Calculations on a neutral V_Al center in cubic Ga3AlP4 [P-43m] (Al-rich conditions) with r2SCAN meta-GGA yield a defect formation enthalpy ΔHf of 5.37 eV.

Calculations on a neutral V_P center in hexagonal Sm2Fe12P7 [P-6] (1e, (x, y, z) = (2/3, 1/3, 0), μ_P at the P-rich limit) with r2SCAN meta-GGA yield a defect formation enthalpy ΔHf of 2.08 eV.

With r2SCAN+rVV10, we obtain for a neutral V_Hf center in monoclinic HfTe3 (hafnium tritelluride) [P2_1/m] (Hf-rich conditions) a defect formation enthalpy ΔHf of 4.50 eV.

With r2SCAN+rVV10, we obtain for a neutral As vacancy in β-As2Te3 [R-3m] (As-rich) a defect formation enthalpy ΔHf of 0.72 eV.

Calculations on a neutral v_V center in cubic TiV3N4 [Pm-3m] (V-rich conditions) with r2SCAN meta-GGA yield a defect formation enthalpy ΔHf of 1.97 eV.

Calculations on a neutral V_O center in orthorhombic Bi2WO6 (bismuth tungsten oxide) [Aea2] (8b site (0.23, 0.25, 0.71), under O-rich conditions) with r2SCAN meta-GGA yield a defect formation enthalpy ΔHf of 3.85 eV.

With r2SCAN meta-GGA, we obtain for a neutral V_Y center in rhombohedral La3YO6 [R-3] (3a position, fractional coordinates 0, 0, 0, yttrium-rich environment) a defect formation enthalpy ΔHf of 13.00 eV.

With r2SCAN meta-GGA, we obtain for a neutral v_O center in orthorhombic YVO2(SeO3)2 [Aem2] (O-rich growth conditions, 4c site at fractional coordinates (0.47, 0.25, 0.47)) (remark: Another defect let the crystal relax to a form that is 11 meV per atom lower, so the crystal is unstable at 0 K, and these numbers are for the undistorted form) a defect formation enthalpy ΔHf of 1.52 eV.

With r2SCAN meta-GGA, we obtain for a neutral B vacancy in Co5GaAl2B2 [P4/mbm] (B-rich) a defect formation enthalpy ΔHf of 1.51 eV.

With r2SCAN+U, we obtain for a neutral V_As center in monoclinic Ni5O4(AsO4)2 [C2] (As-rich conditions) a defect formation enthalpy ΔHf of 7.57 eV.

With r2SCAN meta-GGA, we obtain for a neutral V_O center in rhombohedral Ga3AlO6 [R-3] (Wyckoff position 18f (0.0, 0.3, 0.38), in the O-rich limit) a defect formation enthalpy ΔHf of 5.36 eV.

With r2SCAN meta-GGA, we obtain for a neutral V_Ag center in monoclinic AgZnAsS3 [Cc] (Ag-rich conditions) a defect formation enthalpy ΔHf of 1.17 eV.

Calculations on a neutral V_Si center in tetragonal CaPtSi3 [I4mm] (4b site (0, 0.5, 0.24), under Si-rich conditions) with r2SCAN meta-GGA yield a defect formation enthalpy ΔHf of 1.08 eV.

With r2SCAN meta-GGA, we obtain for a neutral V_Pd center in orthorhombic Na2PdS2 [Cmc2_1] (Pd-rich conditions) a defect formation enthalpy ΔHf of 2.52 eV.

Calculations on a neutral V_Mn center in tetragonal Ti5Mn4Au [P4/mmm] (2h site at (0.5, 0.5, 0.29), Mn-rich conditions) with r2SCAN meta-GGA yield a defect formation enthalpy ΔHf of 1.33 eV.

Calculations on a neutral Ba vacancy in BaCuTeF [P4/nmm] (Ba-rich) with r2SCAN meta-GGA yield a defect formation enthalpy ΔHf of 4.78 eV.

With r2SCAN meta-GGA, we obtain for a neutral V_H center in triclinic Sr2Cu(HSeO3)2(SeO3)2 [P-1] (H-rich conditions) a defect formation enthalpy ΔHf of 2.49 eV.

With r2SCAN meta-GGA, we obtain for a neutral V_Mg center in cubic Mg3TiNi2 [Fd-3m] (Mg-rich conditions) a defect formation enthalpy ΔHf of 2.01 eV.

Calculations on a neutral As vacancy in Ca2ZnAsP [Cmc21] (As-rich) with r2SCAN meta-GGA yield a defect formation enthalpy ΔHf of 3.54 eV.

Calculations on a neutral V_Al center in tetragonal WPt9Al2 [P4/mmm] (Al-rich conditions) with r2SCAN meta-GGA yield a defect formation enthalpy ΔHf of 2.83 eV.

With r2SCAN meta-GGA, we obtain for a neutral V_Ba center in orthorhombic BaY2O4 (barium yttrium oxide) [Pnma] (Ba-rich conditions) a defect formation enthalpy ΔHf of 7.90 eV.

Calculations on a neutral v_Y center in tetragonal YBiV2O8 [I-4m2] (Y-rich conditions) with r2SCAN meta-GGA yield a defect formation enthalpy ΔHf of 14.97 eV.

Calculations on a neutral O vacancy in GdO2 [C2/m] (site 4i at 0.42 0 0.57, O-rich) with r2SCAN meta-GGA yield a defect formation enthalpy ΔHf of 0.64 eV.

With r2SCAN meta-GGA, we obtain for a neutral v_V center in α-vanadium hemicarbide (V-rich conditions) a defect formation enthalpy ΔHf of 4.48 eV.

With r2SCAN meta-GGA, we obtain for a neutral V_Si center in orthorhombic AlSiP3 [Pnma] (Si-rich conditions) (remark: ends as P on Si's site beside a vacancy of P) a defect formation enthalpy ΔHf of 2.34 eV.

With r2SCAN+rVV10, we obtain for a neutral V_Ba center in cubic BaBi3 [Pm-3m] (Ba-rich conditions) a defect formation enthalpy ΔHf of 3.12 eV.

With r2SCAN meta-GGA, we obtain for a neutral V_Zn center in chalcopyrite zinc tin diphosphide (Zn-rich conditions) a defect formation enthalpy ΔHf of 3.29 eV.

With r2SCAN meta-GGA, we obtain for a neutral V_Sc center in orthorhombic Sc5AsS4 [Immm] (4i, frac. coords. 0 0 0.2, μ_Sc at the Sc-rich limit) a defect formation enthalpy ΔHf of 0.93 eV.

Calculations on a neutral V_Ni center in orthorhombic LaNiGa2 [Cmmm] (Ni-rich conditions) with r2SCAN meta-GGA yield a defect formation enthalpy ΔHf of 1.46 eV.

Calculations on a neutral V_Cu center in triclinic La4Cu6MnS10 [P-1] (2i, frac. coords. 0.28 0.7 0.15, μ_Cu at the Cu-rich limit) with r2SCAN meta-GGA yield a defect formation enthalpy ΔHf of 0.29 eV.

Calculations on a neutral O vacancy in NiAs-type BaO [P63/mmc] (O-rich) with r2SCAN meta-GGA yield a defect formation enthalpy ΔHf of 6.14 eV.

Calculations on a neutral Ta vacancy in σ-Ta2Al [P42/mnm] (site 8j at 0.18 0.18 0.25, Ta-rich) with r2SCAN meta-GGA yield a defect formation enthalpy ΔHf of 3.03 eV.